Computed values

Task: estimate the PBEsol result for W3MoO12 [P4/mmm] (-3% uniaxial strain along [100]).
Answer: uniaxial stress, positive in tension -21.80 GPa

Task: estimate the HSE06 result for sodium lanthanum iron oxide (NaLa₂FeO₆) [No. 148].
Answer: net magnetic moment 0.30 μB per atom

Task: estimate the r²SCAN result for a two-dimensional crystal of ordered FeSe₀.₅Te₀.₅ (remark: doubtful).
Answer: work function 5.36 eV

Task: estimate the PBE result for SiCO₄ [No. 186] (remark: doubtful: it includes the strain energy of another functional's geometry).
Answer: formation energy -1.67 eV per atom

Task: estimate the PBEsol result for Fe₂BaP₂I₂ [No. 71] (magnetic ordering: ferromagnetic).
Answer: net magnetic moment 0.34 μB per atom

Task: estimate the PBEsol result for a two-dimensional crystal of GaIn₄AlTe₃Se₃ (remark: doubtful).
Answer: ionization potential 5.56 eV

Q: What does AM05 give for the Ba-Pt compound BaPt₅ [No. 191] (biaxial ε_∥ = +1%, (112̄0) plane)?
A: The density of states within about 0.2 eV of the Fermi level is 0.643 states/eV per atom.

Q: What does PBEsol give for NiSi2 [Fm-3m]?
A: The density of states at the Fermi level is 0.290 states/eV per atom, the mean Fermi velocity is 6.640 10⁵ m/s, the shear modulus (Hill average) is 52.69 GPa, the Young's modulus (Hill average) is 142.4 GPa, the elastic constant C11 is 200.0 GPa and the elastic constant C12 is 139.2 GPa.

Task: estimate the PBE result for LiF [Fm-3m].
Answer: lattice constant a 4.060 Å, density 2.575 g/cm³ and mean distance to the nearest neighbour 2.030 Å
In experiments on it, a = 4.025 Å (rock salt) and the density is 2.64 g/cm³ (NaCl type).

Task: estimate the r²SCAN result for a two-dimensional crystal of tungsten telluride (WTe₂).
Answer: electron affinity 3.75 eV

Task: estimate the PBE+D3 result for a two-dimensional crystal of ordered As₂S₁.₅Se₁.₅ (remark: doubtful: it includes the strain energy of another functional's geometry).
Answer: formation energy -0.07 eV per atom

Q: What does MACE-MPA-0 (machine-learned potential) give for ordered Ca₀.₅Sr₀.₅ZrO₃ [No. 38]?
A: The lowest optical phonon at the zone centre (negative if imaginary) is -88.24 cm⁻¹.

Task: estimate the PET-OMat-S (machine-learned potential) result for C15 Laves phase Pd₂Ba [No. 227].
Answer: longitudinal speed of sound in a polycrystal 3.462 km/s, transverse speed of sound in a polycrystal 1.725 km/s and elastic Debye temperature 204.6 K

Q: What does PBE give for ordered Si₀.₂₅Ge₀.₇₅O₂ [No. 71] (under biaxial strain of -3% in the (001) plane, other dimensions fixed)?
A: The mean distance to the nearest neighbour is 1.804 Å, the shortest distance from O to its first shell of neighbours is 1.776 Å and the longest distance from O to its first shell of neighbours is 1.944 Å.

Q: What does SevenNet-l3i5 (machine-learned potential) give for lithium copper bromide (LiCuBr₂) [No. 123]?
A: The shear modulus (Hill average) is 11.35 GPa, the Young's modulus (Hill average) is 30.82 GPa, the elastic constant C11 is 59.41 GPa, the elastic constant C12 is 23.75 GPa, the elastic constant C13 is 30.62 GPa and the elastic constant C33 is 40.20 GPa.

Task: estimate the PET-OMat-S (machine-learned potential) result for Cd2SSe [P3m1] (+2.4% biaxial strain in the (10-10) plane).
Answer: volume 28.6 Å³ per atom

Task: estimate the MACE-MPA-0 (machine-learned potential) result for CsLaHf2O6 [P4/mmm].
Answer: bulk modulus 169 GPa

Q: What does PBE give for ordered In₀.₅AlGa₀.₅O₃ [No. 146] (biaxial ε_∥ = +1%, (0001) plane)?
A: The strain normal to the (0001) plane is -0.621 %.

Q: What does PBEsol give for Zr2N2O [I4/mmm]?
A: The volume is 17.6 Å³ per atom.

Task: estimate the SCAN result for rubidium cadmium hafnium selenide (Rb₂CdHfSe₄) [No. 187] (biaxial ε_∥ = +1.5%, (0001) plane) (remark: doubtful).
Answer: density of states within about 0.2 eV of the Fermi level 0.550 states/eV per atom

Q: What does r²SCAN give for ordered Mg₀.₅Zn₀.₅SiO₃ [No. 146] (-3.6% [112̄0] uniaxial strain)?
A: The computed smallest direct gap is 5.636 eV.

Task: estimate the r²SCAN result for cubic double perovskite WMgSr₂O₆ (under biaxial strain of +3.6% in the (001) plane, other dimensions fixed).
Answer: computed band gap 3.09 eV
As measured, unstrained WMgSr2O6 (phase not stated) has an optical gap of 3.6 eV (absorption onset, approximate).

Task: estimate the LDA result for the Ag-Cu-Sn compound Ag₂CuSn [No. 25] (remark: doubtful: the k-mesh, or the interpolation on it, may be too coarse).
Answer: density of states within about 0.2 eV of the Fermi level 0.279 states/eV per atom

Q: What does r²SCAN give for Ti₃Hf₂CN₄ [No. 166]?
A: The formation energy is -1.79 eV per atom.